Calculated properties

## Mg4Cd4O(O2)F12 (space group R3m)
r²SCAN+rVV10 results
magnetic moment per atom: 0.00 μ_B/atom

## Cu2MgSn3S8 (space group R-3m), (0001) surface, slab: large
the study of adsorption in HSE06 (starting from r²SCAN+rVV10's structures) results
HSE06 adsorption energy of CO: -0.54 eV

## Ti₂PdSn (space group I4/mmm)
r2SCAN meta-GGA results
weighted surface energy γ̄ (Wulff shape): 1.51 J/m^2
degree of flatness of the equilibrium particle shape: 1
elongation of the crystal's equilibrium form: 1.14
Wulff shape sphericity Ψ: 0.92
E_f of a 5 nm nanoparticle: -0.310 eV/atom

## Ti₃PtC₂ (space group P6₃/mmc)
DFT (PBEsol) results
enthalpy of formation: -0.90 eV/atom

## Er₃Co₂Ge₃ (space group Cmcm)
r2SCAN meta-GGA results
incompressibility: 105 GPa

## Nb₄ZnIn₂C₂ (space group R3m)
r2SCAN meta-GGA results
average volume per atom: 16.2 Å^3/atom

## CdAl₂GeAs₄ (space group P4̄2m)
r2SCAN meta-GGA results
crystal density: 4.66 g/cm^3
formation energy with respect to competing phases: 54 meV/atom
cohesive energy per atom: 3.29 eV/atom
Fermi-level density of states: 0.01 per eV per atom

## ordered InTe₀.₅Se₀.₅ (space group P6̄m2)
the study of doping limits (r²SCAN+rVV10, against HSE06's band edges) results
n-type doping limit (E_CBM − E_F): -0.88 eV
p-type Fermi level limit above E_v: -0.39 eV
larger of the n-type and p-type doping limits: -0.39 eV

## KHf2TiN4 (space group Pm)
r2SCAN meta-GGA results
remark: the magnetic order is undecided
largest site-resolved magnetic moment: 0.29 μ_B
μ_0M_s: 0.00 T
abs(P(E_F)): 0.00 %
min(E_non-FM) − E_FM: -4 meV per magnetic atom

## Tl₃In₂AlSe₆ (space group I4/mcm)
HSE06 hybrid DFT results
calculated smallest direct gap: 1.06 eV
calculated E_g (with SOC): 0.86 eV

## CuInSi4P4 (space group P1)
r2SCAN meta-GGA results
magnetic moment per atom: 0.00 μ_B/atom

## ordered BeGeSb₀.₅As₁.₅ (space group C2)
G0W0 with spin-orbit coupling results
calculated band gap: 1.00 eV